{"formula": "intermetallic ErAu4", "sg": "I4/m", "xc": "r2SCAN meta-GGA", "mean Bader charge (Er) [e]": 1.77, "mean Bader charge (Au) [e]": -0.44}
{"formula": "RhCu5Au2", "sg": "I4/mmm", "xc": "r2SCAN meta-GGA", "shear modulus [GPa]": 49.0, "Young's modulus [GPa]": 134, "Poisson ratio": 0.37, "density [g/cm³]": 12.7, "hydrostatic bulk modulus [GPa]": 170, "universal anisotropy index": 3.1}
{"formula": "nickel gold antimonide (NiAuSb2)", "sg": "P-3m1", "xc": "r2SCAN meta-GGA", "mean Bader charge (Ni) [e]": -0.14, "mean Bader charge (Au) [e]": -0.49, "mean Bader charge (Sb) [e]": 0.31}
{"formula": "intermetallic FeCoIr3", "sg": "R3m", "xc": "r2SCAN meta-GGA", "absorption of a small sphere in water (400 to 700 nm) [μm²/μm³]": 9.9, "absorption of a small sphere in water (700 to 1350 nm) [μm²/μm³]": 2.1}
{"formula": "intermetallic SrInBi", "sg": "Pnma", "xc": "r2SCAN+rVV10", "quadrupole coupling size (In) [MHz]": 202, "highest NQR line (In) [MHz]": 32.1, "field gradient Vzz (Bi) [×10²¹ V/m²]": 58.2, "field gradient's asymmetry (Bi)": 0.58, "quadrupole coupling size (Bi) [MHz]": 594, "highest NQR line (Bi) [MHz]": 96.3}
{"formula": "barium iridium oxide (BaIrO4)", "sg": "P-1", "xc": "r2SCAN meta-GGA", "electron effective mass [electron masses]": 19.00}
{"formula": "intermetallic FeCoIr", "sg": "I4mm", "xc": "r2SCAN meta-GGA", "mean Bader charge (Fe) [e]": 0.57, "mean Bader charge (Co) [e]": 0.18, "mean Bader charge (Ir) [e]": -0.76}
{"formula": "Pb3GeSe4", "sg": "R3m", "xc": "r2SCAN+rVV10", "electron density of states mass [m_e]": 0.16, "effective density of conduction states at 300 K [per cm³]": 1.6e+18, "distance to the next conduction band [eV]": 0.26, "hole mass [m_e]": 0.33, "hole density of states mass [m_e]": 0.32, "effective density of valence states at 300 K [per cm³]": 4.5e+18}
{"formula": "intermetallic Fe2Ga", "sg": "P-62m", "xc": "r2SCAN meta-GGA", "colour CIELAB (L*)": 78, "colour CIELAB (a*)": 1, "colour CIELAB (b*)": 2, "colour CIELAB (C*)": 2}
{"formula": "intermetallic Sr5Mg4Ga", "sg": "P4/mmm", "xc": "r2SCAN meta-GGA", "formation energy [eV per atom]": -0.12}
{"formula": "intermetallic Sr5In4Sn", "sg": "P4/mmm", "xc": "r2SCAN meta-GGA", "permittivity at 633 nm (ε1)": -8.8, "permittivity at 633 nm (ε2)": 8.8}
{"formula": "cesium gallium fluoride (Cs3Ga2F9)", "sg": "P6_3/mmc", "xc": "r2SCAN meta-GGA", "electron mass (in the ab plane) [m_e]": 0.56, "electron mass (along c) [m_e]": 0.50}